First-principles data

BaYCuTe3 (Cmcm) by HSE06 hybrid DFT => magnetic moment per atom 0.00 μB per atom
Sm2Bi2Ti3O12 (I4/mmm) by r2SCAN meta-GGA (remark: 4f moments left out) => magnetic moment per atom 0.00 μB per atom
TbPO4 (terbium(III) phosphate) (P21/c) by r2SCAN meta-GGA (remark: 4f moments left out) => magnetic moment per atom 0.00 μB per atom
BaPd2Cd9 (I41/amd) by r2SCAN meta-GGA => magnetic moment per atom 0.00 μB per atom
SnSiO3 (R-3) by HSE06+D3 => magnetic moment per atom 0.00 μB per atom
ordered Hg0.25Cd0.75Te (I-42m) by HSE06 hybrid DFT => magnetic moment per atom 0.00 μB per atom
TiTeS (P3m1) by r2SCAN+rVV10 => magnetic moment per atom 0.00 μB per atom
ordered In1.5Ga0.5O3 (Ia-3) by r2SCAN meta-GGA => magnetic moment per atom 0.00 μB per atom
BaBiBS4 (P-1) by r2SCAN meta-GGA => magnetic moment per atom 0.00 μB per atom
Sr4Ta2O9 (P-3c1) by r2SCANh => magnetic moment per atom 0.00 μB per atom
Lu2O3 (lutetium sesquioxide) (Ia-3) by HSE06 hybrid DFT => magnetic moment per atom 0.00 μB per atom
Li4CrSbO6 (C2) by r2SCAN+U => magnetic moment per atom 0.00 μB per atom
KSbB2O6 (Cc) by HSE06 hybrid DFT => magnetic moment per atom 0.00 μB per atom
Mn3Fe2Si3 (Pn-3m) by r2SCAN meta-GGA (remark: the magnetic order is undecided) => magnetic moment per atom 0.00 μB per atom
CaSiO3 (monocalcium silicate) (Imma) by r2SCAN meta-GGA => magnetic moment per atom 0.00 μB per atom
K2ThMo3O12 (C2/c) by r2SCAN meta-GGA => magnetic moment per atom 0.00 μB per atom